crystal & symmetry & expt. & theory & density [g/cm^3] & energy above the lowest-energy combination of other phases [meV per atom] & cohesive energy [eV/atom] \\
\hline
silver(I) perrhenate & I4_1/a, no. 88 & density 7.05 g/cm³ (298 K) & r2SCAN+rVV10 & 7.36 & -151 & 5.19 \\